We ran rev-vdW-DF2 on a (11-20)-oriented surface of rhombohedral ordered InAs0.2Sb0.8 (R-3m) (8.4 Å slab) and found that its mean density of states in a window of roughly ±0.2 eV centred on E_F is 0.600 states/eV per atom.

We ran GGA-PBEsol on the (100) surface of TiNbGe (P4/nmm) (10.8 Å film) and found that its mean density of states in a window of roughly ±0.2 eV centred on E_F is 0.849 states/eV per atom.

We ran MS-B86bl on a (11-20)-oriented surface of rhombohedral ordered Sn0.25Ge0.75 (R-3) (10.3 Å slab) and found that its WF is 4.47 eV.

When an aluminum substitutional on nickel in tetragonal nickel disilicide (NiSi2) (I4/mmm) (1-in-8 doping, with -0.75% equibiaxial strain parallel to (001)) is calculated with SevenNet-0 (machine-learned potential), the substitution energy is 2.25 eV.